vdW-DF-cx predicts that SbTeS2 (space group P1, no. 1) has a density of 4.73 g/cm³ and an energy above competing phases of 120 meV/atom.

r2SCAN+rVV10 gives SrCd2P2 (strontium cadmium phosphide) (space group P-3m1, no. 164) a density of 5.26 g/cm³, an energy above competing phases of -93 meV/atom and a cohesive energy of 3.09 eV/atom.

r2SCAN gives the W-Al compound W2Al (space group I4/mmm, no. 139) a density of 14.05 g/cm³, an energy above competing phases of 117 meV/atom, a cohesive energy of 6.49 eV/atom and a states at Fermi level of 0.74 per eV per atom.

r2SCAN gives DyBi2O4Br (space group P4/mmm, no. 123) a density of 8.65 g/cm³ and an energy above competing phases of -76 meV/atom.